1. rhombohedral Al7P4Sb3 in R3: DFT-r2SCAN hole mass (harmonic mean over directions) 0.331 m_e
2. AgCuZnTiSe4 in I-4: DFT-r2SCAN hole mass (harmonic mean over directions) 0.949 m_e
3. monoclinic NaLa2InTe4 in P2/m: DFT-r2SCAN hole mass (harmonic mean over directions) 0.271 m_e
4. monoclinic CsRbThGeS4 in P2/m: DFT-r2SCAN hole mass (harmonic mean over directions) 0.668 m_e
5. monoclinic CdPb3Se2STe in Cm: DFT-PBEsol hole mass (harmonic mean over directions) 0.409 m_e, shear modulus (Hill average) 11.36 GPa, Young's modulus (Hill average) 30.16 GPa, Poisson's ratio (Hill average) 0.328, longitudinal speed of sound in a polycrystal 2.462 km/s
6. tetragonal MgMoO4 in I4_1/amd: DFT-PBEsol hole mass (harmonic mean over directions) 4.036 m_e
7. tetragonal Sr4PbS5 in I4/m: mBEEF hole mass (harmonic mean over directions) 0.474 m_e
8. monoclinic Li2LaYTe4 in P2/m: TASK hole mass (harmonic mean over directions) 0.658 m_e
9. tetragonal ScCuOS in P4/nmm: DFT-PBEsol hole mass (harmonic mean over directions) 0.726 m_e, shear modulus (Hill average) 35.37 GPa, Young's modulus (Hill average) 95.92 GPa, elastic constant C11 218.0 GPa, elastic constant C12 76.99 GPa
10. orthorhombic Cs4Au2BiSb in Amm2: r²SCAN+rVV10+SOC hole mass (harmonic mean over directions) 1.200 m_e
11. K3Ta2NbO9 in P-3m1: BLYP (remark: doubtful) hole mass (harmonic mean over directions) 1.451 m_e
12. monoclinic RbVOBr4 in C2: DFT-PBEsol (remark: doubtful) hole mass (harmonic mean over directions) 3.556 m_e